Simulation summary

Formula; Symmetry; Case; Theory; Lowest optical phonon at the zone centre (negative if imaginary) [cm⁻¹]; Mean electronic relative permittivity; Long-wavelength refractive index (mean over directions); Birefringence (extraordinary less ordinary index); experiment
scheelite-type lead tungsten oxide; I41/a; initial space group C2/c; PBEsol; 53.00; 5.051; 2.247; -0.071; electronic permittivity = 4.3 (single crystal, in the basal plane, 293 K, infrared reflectivity oscillator fit), refractive index = 2.2 (stolzite, at 589 nm, natural mineral), size of the birefringence = 0.08 (stolzite, at 589 nm)